Crystal  Space group  Case  Method  Remark  Result
MgSnO2  Pmm2, #25  -  HISS  -  calculated band gap 2.04 eV
AuCu4Sn3  Pmm2, #25  neutral tin-on-gold antisite defect, 32-site supercell, all Δμ = 0 relative to the elemental phases  r²SCAN+SOC  -  formation energy -0.52 eV
Hf2Zr2Al3  P6/mmm, #191  zirconium-site tantalum, 1 in every 12 substituted  DFT-r2SCAN  -  lattice constant a 5.365 Å; lattice constant c 5.409 Å; mean distance from the doped site to its 15 nearest neighbours 3.179 Å; change in volume per atom -0.722 %
NbWRuCo5  Pmm2, #25  neutral tungsten-on-niobium antisite defect, 32-site supercell, all Δμ = 0 relative to the elemental phases  DFT-r2SCAN  -  formation energy 0.61 eV
Hf5Mo5Ge6  P321, #150  germanium-site aluminum (next to 2 Ge, 5 Hf and 4 Mo), 1 in every 12 substituted  DFT-PBEsol  -  substitution energy 0.61 eV
Hf6NiPd5Ga6  P-6, #174  intermediate defect pair  DFT-PBEsol  -  density of states within about 0.4 eV of the Fermi level 0.433 states/eV per atom; interaction energy of the pair (negative for attraction) -0.024 eV
WRh2  I41/amd, #141  (001) surface, slab thickness = 17.2 Å  DFT-r2SCAN  -  mean distance to the nearest neighbour 2.649 Å; distance between the film's outermost nuclei 15.31 Å; shortest distance between two atoms 2.572 Å
HfTi2SiO8  Imm2, #44  -  DFT-r2SCAN  -  formation energy -3.23 eV per atom
GeClBr  Pmn21, #31  germanium-site gold, 1 in every 8 substituted  r²SCAN+rVV10  -  lattice constant a 3.832 Å; lattice constant b 6.876 Å; lattice constant c 6.506 Å; mean distance from the doped site to its 6 nearest neighbours 2.883 Å; change in volume per atom -1.987 %
Ge5Si  P21/m  (010) surface, 8.0 Å film, hydrogen-capped  DFT-HSE06  -  electron affinity 2.99 eV
Au2CuSn3  P6322, #182  (11-20) surface, slab thickness = 3.7 Å  r²SCAN+D3(BJ)  -  density of states within about 0.2 eV of the Fermi level 0.398 states/eV per atom
CuGa2AsS2  I-4m2, #119  -  DFT-r2SCAN  -  reflectance at 589 nm 26.52 %; refractive index at 589 nm 3.058; extinction coefficient at 589 nm 0.423; refractive index at 193 nm 2.364; extinction coefficient at 193 nm 2.584
FeZrF6  Fm-3m  O substituting for F, 16.7% O  PBEsol+DMFT  -  largest lasting moment of a d shell in the paramagnet 4.770 μB; largest instantaneous moment of a d shell 4.792 μB
SrCd2Ge2  I4/mmm  (100) surface, 8.9 Å film  rev-vdW-DF2  doubtful: it includes the strain energy of another functional's geometry  surface energy 0.77 J/m²
NaAsS2  Cc, #9  neutral vacant sodium site, 32-site supercell, all Δμ = 0 relative to the elemental phases  DFT-PBEsol  -  formation energy 3.47 eV
Mo4ReS9Te  Cm, #8  -  HSEsol  -  magnetic moment 0.04 μB per atom
Mn3FeBC3  Pm  -  DFT-r2SCAN  -  bulk modulus 181 GPa
Al2B4N5As  R3, #146  aluminum-site zinc (site 2 of 2), 1 in every 8 substituted  optPBE-vdW  doubtful: it includes the strain energy of another functional's geometry  substitution energy 3.48 eV
HfRh2Cu  P4/mmm, #123  -  DFT-PBEsol  -  density of states within about 0.4 eV of the Fermi level 0.828 states/eV per atom
BeCdSe2  Pmn21, #31  (100) surface, slab thickness = 5.8 Å  r²SCAN+SOC  -  electron affinity 3.56 eV
V2CrPd  Ama2  -  DFT-r2SCAN  doubtful  magnetic moment 0.14 μB per atom
LiYMo3O8  P3m1, #156  neutral vacant molybdenum site, supercell of 26 atoms  DFT-PBEsol  -  density of states within about 0.4 eV of the Fermi level 0.132 states/eV per atom
Ga3AlAs4  R3m, #160  neutral vacant arsenic site (site 7 of 8), 48-site supercell, all Δμ = 0 relative to the elemental phases  r²SCAN+D4  doubtful: it includes the strain energy of another functional's geometry  formation energy 3.91 eV
MnPdS2  R-3m, #166  -  DFT-r2SCAN  -  volume 17.7 Å³ per atom